Calculated properties

We ran GGA-PBE on a neutral S-on-Se antisite defect in a sheet of Mo3Se2S4 (36-atom supercell, referenced to the pure elements) and found that its ΔEf is -0.30 eV.
When a (10-10) film of AuCdSn2 (about 12 Å thick (on the ordered crystal's own axes)) is calculated with PW91, the density of states within about 0.2 eV of the Fermi energy is 0.387 states/eV per atom.